{"formula": "Sn₃S₅Te", "sg": "P31m", "xc": "r²SCAN+D3(BJ)", "lowest optical phonon frequency at Γ (imaginary shown as negative) [cm^-1]": 66.98}
{"formula": "Tl₂HSI", "sg": "P4mm", "xc": "DFT (LDA)", "lowest optical phonon frequency at Γ (imaginary shown as negative) [cm^-1]": -181.7}
{"formula": "Li₃Cs₂At₅", "sg": "C2/m", "case": "(100) plane strained biaxially by +3.6%", "xc": "PET-MAD-S 1.6 (machine-learned potential)", "lowest optical phonon frequency at Γ (imaginary shown as negative) [cm^-1]": 14.68}
{"formula": "gamma-TiCu", "sg": "P4/nmm", "case": "-1.2% biaxial strain in the (100) plane", "xc": "PET-OMAD-S (machine-learned potential)", "lowest optical phonon frequency at Γ (imaginary shown as negative) [cm^-1]": 175.2}
{"formula": "InSbS₃", "sg": "Cmc2₁", "case": "ε_[010] = -1.2%, uniaxial", "xc": "PET-OMat-S+D3(BJ) (machine-learned potential)", "lowest optical phonon frequency at Γ (imaginary shown as negative) [cm^-1]": 37.43}
{"formula": "AgPtSr₂N", "sg": "P4/mmm", "xc": "DFT-PBEsol", "lowest optical phonon frequency at Γ (imaginary shown as negative) [cm^-1]": 39.35, "phonon-limited in-plane resistivity ρ_ab at 300 K [micro-ohm cm]": 17.52, "c-axis ρ_e-ph at 300 K [micro-ohm cm]": 5.435, "λ": 0.165, "mean free path of electrons at 300 K [nm]": 18.13}
{"formula": "Cu₃AgO₂", "sg": "P2", "xc": "MACE-MPA-0+D3(BJ) (machine-learned potential)", "lowest optical phonon frequency at Γ (imaginary shown as negative) [cm^-1]": 26.25}
{"formula": "Ta4NiIr7", "sg": "C2/m", "xc": "DFT-PBEsol", "lowest optical phonon frequency at Γ (imaginary shown as negative) [cm^-1]": 64.75}
{"formula": "SnAl₂Ru₃", "sg": "P3̄m1", "case": "in the unit cell of Fe₃Al₂Sn", "xc": "MACE-MPA-0 (machine-learned potential)", "lowest optical phonon frequency at Γ (imaginary shown as negative) [cm^-1]": 177.1}
{"formula": "Ga4AlSb5", "sg": "I-4", "xc": "PET-OMAD-S (machine-learned potential)", "lowest optical phonon frequency at Γ (imaginary shown as negative) [cm^-1]": 64.41}
{"formula": "Cu2Al", "sg": "I4/mmm", "case": "on the lattice of Au2Al", "xc": "DFT-PBEsol", "lowest optical phonon frequency at Γ (imaginary shown as negative) [cm^-1]": 80.13}
{"formula": "AlInGe₂", "sg": "P4/mmm", "case": "in the unit cell of InAlSn₂", "xc": "DFT-HSE06", "remark": "doubtful: it relaxed to a cell whose proportions differ from the given one's by over 8%", "lowest optical phonon frequency at Γ (imaginary shown as negative) [cm^-1]": -27.95}
{"formula": "W₃Nb₂Zr", "sg": "P4/mmm", "xc": "PET-MAD-S 1.6 (machine-learned potential)", "lowest optical phonon frequency at Γ (imaginary shown as negative) [cm^-1]": 69.51}
{"formula": "Z-phase CrNbN", "xc": "DFT-HSE06", "lowest optical phonon frequency at Γ (imaginary shown as negative) [cm^-1]": 146.8}
{"formula": "strontium orthostannate", "sg": "Cmce", "xc": "rigid-ion Morse (force field)", "remark": "doubtful", "lowest optical phonon frequency at Γ (imaginary shown as negative) [cm^-1]": -71.97}
{"formula": "WSiC₂", "sg": "Pmc2₁", "xc": "DFT-PBEsol", "lowest optical phonon frequency at Γ (imaginary shown as negative) [cm^-1]": 96.43}
{"formula": "CaBaSe₂", "sg": "P6₃/mmc", "xc": "DFT-PBEsol", "lowest optical phonon frequency at Γ (imaginary shown as negative) [cm^-1]": 53.50, "orientationally averaged electronic relative permittivity ε_r,∞": 5.797, "n_avg (long-wavelength limit, mean over directions)": 2.408, "optical birefringence (extraordinary minus ordinary)": 0.132}
{"formula": "Zn₃V", "sg": "Cmcm", "xc": "SevenNet-0 (machine-learned potential)", "lowest optical phonon frequency at Γ (imaginary shown as negative) [cm^-1]": -46.30}
{"formula": "SnHfSe₃Te", "sg": "P3m1", "xc": "r²SCAN+D3(BJ)", "lowest optical phonon frequency at Γ (imaginary shown as negative) [cm^-1]": 20.63}
{"formula": "strontium zinc oxide", "sg": "Pnma", "xc": "DFT-PBEsol", "lowest optical phonon frequency at Γ (imaginary shown as negative) [cm^-1]": 42.14}
{"formula": "Cd7S2Se2Te3", "sg": "R3m", "xc": "Stillinger-Weber (force field)", "lowest optical phonon frequency at Γ (imaginary shown as negative) [cm^-1]": 26.21}
{"formula": "SnHf₂S₂Se₄", "sg": "P3m1", "case": "+3% equibiaxial strain in (0001), other strain components zero", "xc": "PET-OMAD-S+D3(BJ) (machine-learned potential)", "lowest optical phonon frequency at Γ (imaginary shown as negative) [cm^-1]": 20.95}
{"formula": "BiBa₄AsO₈", "sg": "Cmmm", "case": "+1.5% [100] uniaxial strain, lateral dimensions fixed", "xc": "MACE-MPA-0 (machine-learned potential)", "lowest optical phonon frequency at Γ (imaginary shown as negative) [cm^-1]": -56.90}
{"formula": "InBF4", "sg": "I-42m", "xc": "PET-MAD-S 1.6 (machine-learned potential)", "lowest optical phonon frequency at Γ (imaginary shown as negative) [cm^-1]": -36.33}